First-principles data

Calculations on the elementary step hfac* + H2O* → H(hfac)* + OH* over Rh(100) (Hhfac: hexafluoroacetylacetone (enol), hfac: hexafluoroacetylacetonate) with r2SCAN+rVV10//rev-vdW-DF2 (remark: the same calculation in rev-vdW-DF2 missed its lab check; a lower minimum lies just before the saddle) yield an activation energy relative to the separately adsorbed reactants of 0.02 eV.

Calculations on the reaction Co(tmeda)Cl2* + H* → Co(tmeda)Cl* + HCl* on Co/Si-terminated CoSi2(110) (tmeda: tetramethylethylenediamine) with RPBE//rev-vdW-DF2 (remark: the path's real top is probably higher; probably too high; only an estimate, as no saddle converged) yield an activation energy relative to the separately adsorbed reactants of 0.34 eV.

With RPBE//rev-vdW-DF2, we obtain for the reaction CHCCHCHCHO* + O* → CHCCHCHCO* + OH* on the Pt(111) surface an activation energy relative to the separately adsorbed reactants of 1.15 eV.

With rev-vdW-DF2, we obtain for the reaction Al(CH3)2* + WBr5* → Al(CH3)2Br* + WBr4* on W(110) (remark: this method missed its lab check; the saddle is mainly another motion than the bond's breaking; a reactant or product has no intact minimum; further bonds break past the saddle) an activation energy relative to the separately adsorbed reactants of 0.15 eV.

With RPBE//rev-vdW-DF2, we obtain for the reaction Ni(tmeda)Cl* + AlH(CH3)2Cl* → NiH(tmeda)Cl* + Al(CH3)2Cl* on Al-terminated Ni2Al3(10-11) (tmeda: tetramethylethylenediamine) (remark: the barrier may be far too high, as the path may not begin at the reactant's lowest pose) an activation energy relative to the separately adsorbed reactants of 1.41 eV.

With RPBE//rev-vdW-DF2, we obtain for the surface reaction Ti(CH3)Cl3* + H* → TiCl3* + CH4* on an Si/Ti-terminated C54-TiSi2(131) slab in the a < b < c axis setting an activation energy relative to the separately adsorbed reactants of 0.64 eV.

Calculations on the reaction Ru(CH3)Cp(CO)2* + H* → Ru(CH3)(CO)2* + CpH* on Ru(0001) precovered with 10.1 H per nm² (1.59 nm² cell) with optB88-vdW//rev-vdW-DF2 (remark: the same calculation in rev-vdW-DF2 missed its lab check on clean surfaces' barriers; the layer rearranges into a higher form than its reference, and a lower one may exist; the search may have missed a lower arrangement of the layer; the path may rise further; only an estimate, as no saddle converged) yield an activation energy relative to the separately adsorbed reactants of 2.71 eV.

Calculations on the surface reaction Al(CH3)3* + ZrI4* → Al(CH3)3I* + ZrI3* on Al-terminated D0_23-ZrAl3(110) with optB88-vdW//rev-vdW-DF2 (remark: the same calculation in rev-vdW-DF2 missed its lab check; close to its periodic image, so may depend on the cell's size; the path's real top is probably higher; only an estimate, as no saddle converged) yield an activation energy relative to the separately adsorbed reactants of 1.69 eV.

Calculations on the reaction C2H5* + O* → C2H4* + OH* on the Ir(100) surface with RPBE//rev-vdW-DF2 (remark: a lower path, on which other bonds change too, may exist) yield an activation energy relative to the separately adsorbed reactants of 0.94 eV.

Calculations on the reaction CuI* + Al* → AlI* + Cu* on Al/Cu-terminated θ-CuAl2(101) with r2SCAN+rVV10//rev-vdW-DF2 (remark: the same calculation in rev-vdW-DF2 missed its lab check) yield an activation energy relative to the separately adsorbed reactants of 0.52 eV.

With optB88-vdW//rev-vdW-DF2, we obtain for the reaction Ni(dmap)2* + H* → Ni(dmap)* + Hdmap* on Ni/Si-terminated NiSi(010) (axes b < a < c) (Hdmap: 1-dimethylamino-2-propanol, dmap: 1-dimethylamino-2-propoxide) (remark: the same calculation in rev-vdW-DF2 missed its lab check; the surface itself rearranges; the path's real top is probably higher; only an estimate, as no saddle converged) an activation energy relative to the separately adsorbed reactants of 0.91 eV.

With RPBE//rev-vdW-DF2, we obtain for the reaction IrCl(CO)3* + Si* → Ir(CO)3* + SiCl* on Si-terminated IrSi(011) (axes b < a < c) precovered with 7.6 Si per nm² (1.57 nm² of surface per periodic cell) (remark: an adsorbed state may be short-lived; it may split as it lands; the path may rise further; only an estimate, as no saddle converged) an activation energy relative to the separately adsorbed reactants of 0.73 eV.

Calculations on the reaction H2O* + Cl* → HCl* + OH* on Mo(110) precovered with 5.3 Cl per nm² (1.12 nm² cell) with r2SCAN+rVV10//rev-vdW-DF2 (remark: the same calculation in rev-vdW-DF2 missed its lab check on clean surfaces' barriers; the layer rearranges into a higher form than its reference, and a lower one may exist; the saddle has no imaginary mode on a rigid slab) yield an activation energy relative to the separately adsorbed reactants of 1.20 eV.

Calculations on the reaction WOF4* + H* → WOF3* + HF* on Si-terminated tetragonal WSi2(112) precovered with 7.2 H per nm² (1.24 nm² cell) with RPBE//rev-vdW-DF2 (remark: the layer rearranges into a higher form than its reference, and a lower one may exist) yield an activation energy relative to the separately adsorbed reactants of 1.62 eV.

With rev-vdW-DF2, we obtain for the reaction RuF5* + H* → RuF4* + HF* on Ru/Si-terminated CsCl-type RuSi(110) precovered with 10.3 H per nm² (0.97 nm² of surface per periodic cell) (remark: this method missed its lab check on clean surfaces' barriers; the layer rearranges into a higher form than its reference, and a lower one may exist; it may split as it lands; an adsorbed state may be short-lived; the barrier may be far too high, as the path may not begin at the reactant's lowest pose; the surface itself rearranges; a lower path, on which other bonds change too, may exist) an activation energy relative to the separately adsorbed reactants of 2.40 eV.

With RPBE//rev-vdW-DF2, we obtain for the Langmuir–Hinshelwood step SiH4* + Cl* → SiH3* + HCl* on Cl-precovered (9.5 Cl per nm²), Si-terminated NiSi2(111) (1.15 nm² of surface per periodic cell) (remark: the surface itself rearranges; the barrier may be too high, as the path starts above the reactants' lowest state; the layer rearranges into a higher form than its reference, and a lower one may exist) an activation energy relative to the separately adsorbed reactants of 3.72 eV.

With RPBE//rev-vdW-DF2, we obtain for the reaction H2* + Cl* → HCl* + H* on Si-terminated tetragonal MoSi2(112) precovered with 8.1 Cl per nm² (1.24 nm² of surface per periodic cell) (remark: the surface itself rearranges; the layer rearranges into a lower form than its reference; the layer has a lower arrangement that the search missed; may include a further rebuilding of the surface) an activation energy relative to the separately adsorbed reactants of 1.39 eV and an activation energy of the reverse reaction from the separately adsorbed products of 1.82 eV.

With RPBE//rev-vdW-DF2, we obtain for Co(tmeda)Cl2* + B* -> Co(tmeda)Cl* + BCl* on the (0001) surface of cobalt (tmeda: tetramethylethylenediamine) (remark: a bond is so stretched that an adsorbate may be little more than its pieces; the path may not begin at the reactant's pose; only an estimate, as no saddle converged; further bonds break past the saddle) an activation energy relative to the separately adsorbed reactants of 0.92 eV.

With RPBE//rev-vdW-DF2, we obtain for the reaction ZrF* + H* → Zr* + HF* on Si-terminated ZrSi2(021) (axes c < a < b) (remark: the saddle is only one stage's, and another may be higher; DFT didn't follow the whole path; the top lies below the separated reactants or products) an activation energy relative to the separately adsorbed reactants of 2.50 eV.

Calculations on *RuO(OH) + *H → *RuO + *H2O on the mixed Al/Ru-terminated RuAl(110) surface with RPBE//rev-vdW-DF2 (remark: the saddle is only one stage's, and another may be higher; DFT didn't follow the whole path) yield an activation energy relative to the separately adsorbed reactants of 1.68 eV.

With rev-vdW-DF2, we obtain for MoCl4* + Si* → MoCl3* + SiCl* on Si-terminated Mo5Si3(110) (remark: this method missed its lab check; a bond is so stretched that an adsorbate may be little more than its pieces; the barrier may be far too high, as the path may not begin at the reactant's lowest pose; the path may not begin at the reactant's pose) an activation energy relative to the separately adsorbed reactants of 0.79 eV.